tetragonal Ba2YCu3O6 in P4/mmm, neutral Ba vacancy, Ba-rich by DFT (r2SCAN) → formation energy E_f 6.55 eV
Ta4Ni2N in Fd-3m, neutral Ta vacancy, site 48f at 0.44 0.12 0.12, Ta-rich by DFT (r2SCAN) → formation energy E_f 3.45 eV
Bi₂ClGdO₄ in P4/mmm, neutral Bi vacancy, Bi-rich by DFT (r2SCAN) → formation energy E_f 6.12 eV
SrSnO3 in Imma, neutral Sr vacancy, Sr-rich by DFT (r2SCAN) (remark: Another defect let the crystal relax to a form that is 3 meV per atom lower, so the crystal is unstable at 0 K, and these numbers are for the undistorted form) → formation energy E_f 10.01 eV